When the S-N pair (SO–NO) in quartz (silica) (P3_221) (charge +1, atom: N with 1 S at 1.74 Å and 2 Si at 1.76 to 1.77 Å, part of the defect) is calculated with r²SCAN ΔSCF (remark: such values missed their lab check), the N 1s core-level binding energy shift relative to substitutional N on the O site in charge state -1 is 5.83 eV, the N 1s BE shift due to initial-state effects, relative to the N-on-O defect at q = -1 is 6.06 eV and the final-state component of the N 1s CLS (vs. N_O with q = -1) is -0.23 eV.
When the O-P pair (O_i–P_Si) in β-silicon nitride (charge -1, atom: N with 1 P at 1.69 Å and 2 Si at 1.76 to 1.77 Å, 1.7 Å from the defect) is calculated with PBEsol ΔSCF on r²SCAN geometries (remark: such values missed their lab check), the N 1s core-level shift relative to the same site in the perfect crystal is 0.04 eV and the ΔEB(N 1s) relative to the perfect-crystal N site average is 0.14 eV.